First-principles data

Crystal; Space group; Case; Theory; Remark; Result
Ru3 W5; No. 6; -; hybrid DFT (HSE06); -; density of states within about 0.2 eV of the Fermi level 0.539 states/eV per atom
Ag1 V1; No. 129; at 16 GPa; DFT (r2SCAN); -; "density of states within about 0.2 eV of the Fermi level 0.876 states/eV per atom; mean Fermi velocity 3.386 10⁵ m/s"
Ga2Al2N3Sb; P3m1; at 5 GPa; r2SCAN-L; -; density of states within about 0.2 eV of the Fermi level 0.137 states/eV per atom
Al2 Hf6 Pt1; No. 189; -; DFT (PBEsol); -; density of states within about 0.2 eV of the Fermi level 0.849 states/eV per atom
Ir1 Ru1; No. 129; -; DFT (PBEsol); -; "density of states within about 0.2 eV of the Fermi level 0.870 states/eV per atom; mean Fermi velocity 6.500 10⁵ m/s; Drude plasma energy (mean over directions) 9.566 eV; Drude plasma energy (in the basal plane) 9.841 eV; Drude plasma energy (along c) 8.993 eV; resistivity times mean free path, ρλ (mean over directions) 4.183 10⁻¹⁶ Ω m²"
Ag1 Ti1; No. 187; -; TM; -; density of states within about 0.2 eV of the Fermi level 0.745 states/eV per atom
N1 P1 Ti2; No. 160; -; hybrid DFT (HSE06); -; density of states within about 0.2 eV of the Fermi level 0.100 states/eV per atom
Ca1 La1 Ni2 Si4; No. 38; +1% biaxial strain in the (100) plane; TM; -; density of states within about 0.2 eV of the Fermi level 0.426 states/eV per atom
As2 N1 Sr4; No. 139; -; mTASK; doubtful: the average over energy may be far from the value at the Fermi level itself, and can even change the other way; density of states within about 0.2 eV of the Fermi level 0.634 states/eV per atom
C2 Hf1 N2 Ta3; No. 156; -; DFT (LDA); -; density of states within about 0.2 eV of the Fermi level 0.429 states/eV per atom
F6 Fe1 Mg1; No. 148; -; r2SCAN+rVV10; doubtful: the average over energy may be far from the value at the Fermi level itself, and can even change the other way; density of states within about 0.2 eV of the Fermi level 0.637 states/eV per atom
H6 N1 O2 P1; No. 12; -; DFT (LDA); -; density of states within about 0.2 eV of the Fermi level 0.486 states/eV per atom
Li2PtIn; F-43m; -; BEEF-vdW; -; "density of states within about 0.2 eV of the Fermi level 0.368 states/eV per atom; mean Fermi velocity 8.536 10⁵ m/s"
Ba1 Cd1 Ga1 Pd1; No. 160; on the lattice of BaPdInGa; hybrid DFT (HSE06); -; "density of states within about 0.2 eV of the Fermi level 0.481 states/eV per atom; mean Fermi velocity 6.133 10⁵ m/s"
Ag3As; Pmmn; -; rSCAN; -; density of states within about 0.2 eV of the Fermi level 0.208 states/eV per atom
Ag4 Sb2 Sr1; No. 166; +1% uniaxial strain along [11-20]; r2SCAN+SOC; -; density of states within about 0.2 eV of the Fermi level 0.121 states/eV per atom